First-principles data

[B2GP-PLYP-D3(BJ)//ωB97X-D3(BJ)] gaseous AlMe2(SiMe3), name: dimethyl(trimethylsilyl)aluminium (remark: not checked against measurements): VIE = 8.22 eV, adiabatic ionization energy = 7.41 eV, AEA = 0.24 eV, anion VDE = 0.91 eV
[r2SCAN-D4//ωB97X-D3(BJ)] gaseous Pd(acac)2, name: bis(acetylacetonato)palladium (remark: not checked against measurements): VIE = 7.33 eV, adiabatic ionization energy = 7.40 eV, AEA = 0.78 eV, anion VDE = 1.86 eV
[B2GP-PLYP-D3(BJ)//ωB97X-D3(BJ)] gaseous InMe2(NH3), name: amminedimethylindium (remark: not checked against measurements): VIE = 5.98 eV, adiabatic ionization energy = 4.99 eV, vertical electron affinity EA_v = 0.37 eV, AEA (anion consists of loosely bound fragments) = 0.93 eV, VDE of the anionic complex of weakly interacting fragments = 1.67 eV
[PBE0-D3(BJ)//ωB97X-D3(BJ)] gaseous Zr(CF3)(OMe)3, name: trimethoxo(trifluoromethyl)zirconium (remark: not checked against measurements): VIE = 9.53 eV, adiabatic IP (cation undergoes rearrangement) = 8.67 eV, AEA = 0.26 eV, anion VDE = 1.35 eV